Computed values

DFT (PBEsol) run on Cu2HgSnS4 (I-42m), Ni substituting for Cu, 1 in 8 (remark: doubtful: the moment doesn't fit the electron count, so bands are partly filled on this k-mesh) finished: total spin moment ms of the cell = 0.849 Bohr magnetons, maximum local spin moment = 0.517 Bohr magnetons
r2SCAN+D3(BJ)-ATM run on CdIn2O4 (I41/amd), W substitutional on Cd (W_Cd), substitution level 1/4 (remark: doubtful: the moment doesn't fit the electron count, so bands are partly filled on this k-mesh) finished: total spin moment ms of the cell = 2.107 Bohr magnetons, maximum local spin moment = 1.007 Bohr magnetons